Simulation summary

| compound | system | observed | theory | result |
|---|---|---|---|---|
| antifluorite Na2Te | on the r2SCAN+rVV10 structure | - | CAM-B3LYP | calculated Eg 5.49 eV |
| bixbyite La2O3 | - | a = 11.414 Å (cubic, X-ray powder diffraction) | r2SCAN0 | lattice parameter a 11.344 Å |